First-principles data

Ta3W2Mo (100) (space group P2/m), 8.4 Å film by MACE-MPA-0 (machine-learned potential) => specific surface energy 3.49 J m⁻²
WRh3 (100) (space group Pmmn), 10.8 Å film by GGA-PBEsol => E_vac − EF 5.20 eV
Zr4GaGe7 (space group C2), Zn substituting for Ga, 1 in 4 by HSE06 hybrid DFT => substitution energy 0.45 eV
PtNi2CuAl4 (space group P4mm), Zn(Al) defect (next to 6 Al and 8 Ni), 1 in 16 by mBEEF (remark: doubtful: it includes the strain energy of another functional's geometry) => substitution energy 0.94 eV
BaPdI4O12 (space group P1), Sn substituting for I (site 3 of 4), 8.33% Sn by DFT-LDA => total spin magnetic moment of the cell 0.999 Bohr magnetons, largest atomic spin magnetic moment 0.361 Bohr magnetons
Zr2VSe6 (space group R-3) by r2SCAN+D3(BJ) (remark: doubtful) => N(E) within ~0.2 eV of EF 0.377 states/eV per atom
Ra2ZnBi2 (space group Ibam) by GGA-PBEsol => mean atomic volume 39.0 Å^3/atom
BaV3O8 (space group P21/m), Mn substituting for V (site 1 of 3), 1 in 12 by HSE06 hybrid DFT (remark: doubtful: it includes the strain energy of another functional's geometry) => substitution energy 5.73 eV